fluorinated monoclinic HfO2(-111), with 18.3 F per nm², N atom (bonded to 2 C and Ta, and to Hf of the surface; N-C 1.48 to 1.49 Å, N-Ta 2.26 Å, N-surface Hf 2.28 Å) of intact adsorbed Ta(NMe2)5, coverage 0.76 per nm²; r2SCAN ΔSCF on r2SCAN+rVV10 geometries (remark: its lab check passed, but had no case like this; the surface is metastable, as it has a lower form; a bond of the surface opens); EB(N 1s) (adsorbate-free surface E_vac = 0, calibrated to one experimental line) 405.49 eV
clean (0001) surface of β-Si₃N₄, N atom (in C6H18N3Si; bonded to 2 C and Si, and to Si of the surface; N-C 1.49 to 1.50 Å, N-Si 2.02 Å, N-surface Si 1.81 Å) of reacted SiH(NMe2)3 (split into C6H18N3Si (on N and Si) and H (on N)), coverage 0.67 per nm²; r2SCAN ΔSCF on r2SCAN+rVV10 geometries (remark: its lab check passed, but had no case like this; the surface is metastable, as it has a lower form; other products may be lower); EB(N 1s) (adsorbate-free surface E_vac = 0, calibrated to one experimental line) 405.59 eV; N 1s binding energy shift relative to the substrate peak 2.95 eV; initial-state contribution to the N 1s core-level shift relative to the substrate peak 2.65 eV; final-state component of the N 1s CLS (referenced to the substrate line) 0.30 eV